RbTl2CO3F (space group P2_1/m); DFT-r2SCAN (remark: doubtful: the cell and its end members may not have kept one structure); enthalpy of mixing ΔH_mix from the P63/m end members Tl3CO3F and Rb3CO3F: -14.10 meV atom⁻¹